Simulation summary

Crystal; System; Functional; Remark; Result
gaseous C6H5Cl; name: chlorobenzene; ωB97M-V//ωB97X-D3(BJ); -; "vertical ionization energy 9.12 eV; adiabatic ionization energy 8.90 eV"
gaseous TiCl(NMe2); name: chloro(dimethylamido)titanium; r²SCAN-D4//ωB97X-D3(BJ); not checked against measurements; "vertical ionization energy 6.82 eV; adiabatic ionization energy 6.66 eV; vertical electron affinity 0.46 eV"